Ga2Al2B3As7 (R3m)
functional: DFT (r2SCAN)
ΔEf: -0.1 eV/atom

Ga3V2 (P-1)
functional: PET-MAD-S 1.6 (machine-learned potential)
ΔEf: -0.2 eV/atom

Mo2S4SnTe2 (Cm)
functional: r²SCAN+rVV10
ΔEf: -0.6 eV/atom

Co6MoPt (P4/mmm)
functional: OFR2
ΔEf: 0.0 eV/atom

As4BiLa5 (I4/mmm)
functional: hybrid DFT (HSE06)
remark: doubtful: it includes the strain energy of another functional's geometry
ΔEf: -1.7 eV/atom

CoPt2Sc (P4/mmm)
functional: vdW-DF2
ΔEf: -0.8 eV/atom

Ti5NbIr6 (Immm)
functional: rVV10
remark: doubtful: it includes the strain energy of another functional's geometry
ΔEf: -0.8 eV/atom

Hf4Mn5W (P4/mmm)
functional: optPBE-vdW
remark: doubtful: it includes the strain energy of another functional's geometry
ΔEf: -0.2 eV/atom